{"compound": "InAlPAs", "space_group": "R3m", "system": "biaxially strained by -2% in the (0001) plane", "method": "PBEsol", "out-of-plane strain ε_⊥ for the (0001) orientation [%]": 1.197}